Crystal, Functional, Remark, Result
rhombohedral RbHoSe₂ (0001) on top of hexagonal MoSe₂ (0001), r2SCAN+rVV10 with HSE06 band edges, 4f levels left out, valence-band offset (RbHoSe₂ minus MoSe₂) 1.01 eV; conduction-band offset (RbHoSe₂ minus MoSe₂) 2.17 eV
P-31m SrSb2O6(10-12) on Pnna GeAsSe(001), r2SCAN+rVV10 with HSE06 band edges, -, valence-band offset (SrSb₂O₆ minus GeAsSe) -2.29 eV; conduction-band offset (SrSb₂O₆ minus GeAsSe) 0.287 eV